First-principles data

Compound; Symmetry; System; Functional; Remark; Maximum zone-center phonon frequency (no LO-TO splitting) [1/cm]
τ-MnAl; -; -; PBEsol; without LO-TO splitting; 343
monoclinic AgIn2NiBiSb; C2; -; MACE-MPA-0 (machine-learned potential); without LO-TO splitting; 140
chalcopyrite BeSiN2; I-42d; -; PBEsol; without LO-TO splitting; 884
cubic NbFeCoSi; F-43m; -; optB88-vdW; without LO-TO splitting; 276
hexagonal Co4PtNi; P6/mmm; at 3 gigapascals; PET-OMat-S (machine-learned potential); without LO-TO splitting; 287
orthorhombic Ta2O5; Cmmm; at 6 gigapascals; SevenNet-0 (machine-learned potential); without LO-TO splitting; 860
orthorhombic AlNbO4; Cmmm; -; PBEsol; without LO-TO splitting; 819
Ba3La3AlGa2Si3; C2; -; PBEsol; without LO-TO splitting; 333
orthorhombic Ba4SeTe3; Cmmm; +1.6% equibiaxial strain in (001); PBEsol; without LO-TO splitting; 120
monoclinic Mg4AsPN6; Cm; -; r2SCAN; without LO-TO splitting; 969
cubic LiBa2TiO6; Fm-3m; -; MACE-MPA-0 (machine-learned potential); without LO-TO splitting; 591
TiIrGe; P-6m2; -; HSE06; without LO-TO splitting; 267
monoclinic Sc6AlGaSi4; C2/m; -; r2SCAN; without LO-TO splitting; 389
orthorhombic Sc2NiAl; Pmm2; -; PET-OMat-S (machine-learned potential); without LO-TO splitting; 352
AuCd-type NbPt; -; under uniaxial strain of +1.6% in the [001] direction; SevenNet-0 (machine-learned potential); without LO-TO splitting; 185
tetragonal Sr2Ir2AlSi; P4mm; -; HSE12; without LO-TO splitting; 368
cubic GeF4; I-43m; at 6 gigapascals; rVV10; without LO-TO splitting; 720
cubic CaPdAg4; F-43m; (111) plane strained biaxially by +1%, remaining dimensions unchanged; SevenNet-l3i5 (machine-learned potential); without LO-TO splitting; 225
cubic KTl2AlF6; Fm-3m; -; WC; without LO-TO splitting; 575
trigonal Ti3V3Al2C4; P-3m1; -; PET-MAD-S 1.6 (machine-learned potential); without LO-TO splitting; 667
Ba; Cmcm; -; HSE06; without LO-TO splitting; 73
ZrCoBi; F-43m; -; PBEsol; without LO-TO splitting; 223
monoclinic Ag2HgSiS2Se2; C2; -; HSE06; without LO-TO splitting; 505
La2SbTe; R-3m; -; HSE06; without LO-TO splitting; 151